DFT results

NH3* dissociation to NH2* and H* on the Mo(110) surface at a Cp precoverage of 2.3 nm⁻² (1.75 nm² cell) was studied in harmonic transition-state theory on optB88-vdW//rev-vdW-DF2 (remark: the same calculation in rev-vdW-DF2 missed its lab check on clean surfaces' barriers), where its log10 k_fwd (s⁻¹) at 200 °C equals 6.7, its log10 k_fwd (s⁻¹) at 300 °C equals 7.7, its log10 k_fwd (s⁻¹) at 400 °C equals 8.5 and its log10 of the reverse rate constant in s⁻¹ at 300 °C, per site at unit coverages equals -0.6. Within harmonic transition-state theory on rev-vdW-DF2, the reaction Ru(C2H5)Cp(CO)2* → Ru(CH3CH)Cp(CO)2* + H* on Ru(10-15) (remark: this method missed its lab check on barriers) is found to have a log10 k_fwd (s⁻¹) at 200 °C of 6.4, a log10 k_fwd (s⁻¹) at 300 °C of 7.6, a log10 k_fwd (s⁻¹) at 400 °C of 8.4, a log10 of the reverse rate constant in s⁻¹ at 300 °C, per site at unit coverages of -0.8 and a common logarithm of the reaction probability per molecule striking the surface from the gas at 300 °C of 0.0.